At the r2SCAN meta-GGA level, cubic ZnPtScY (F4̄3m, no. 216) shows a N_4d(E_F) of Y in states/(eV·Y atom) of 0.53, a N_3d(E_F) of Sc in states/(eV·Sc atom) of 0.59, a N_5d(E_F) of Pt in states/(eV·Pt atom) of 0.19 and a N_3d(E_F) of Zn in states/(eV·Zn atom) of 0.009.